First-principles data

La₂GeF₂ (P3̄m1, #164); DFT (r2SCAN); formation enthalpy -2.80 eV atom⁻¹
GaTa₃B₄ (Pmmm, #47); DFT (r2SCAN); formation enthalpy -0.56 eV atom⁻¹
Ir₂Y₂Ge₃As (Immm, #71); DFT (r2SCAN); formation enthalpy -0.89 eV atom⁻¹
ZnBa (Pm3̄m, #221); DFT (r2SCAN); formation enthalpy -0.16 eV atom⁻¹
Rh₃LaC (Pm3̄m, #221); DFT (r2SCAN); formation enthalpy -0.40 eV atom⁻¹
MoTi₆Ge (R3̄m, #166); DFT (r2SCAN); formation enthalpy -0.14 eV atom⁻¹
Li2MgGa (F-43m); DFT (r2SCAN); formation enthalpy -0.25 eV atom⁻¹
Ca3Ga4Se4S5 (P-3m1); r2SCAN+rVV10; formation enthalpy -1.37 eV atom⁻¹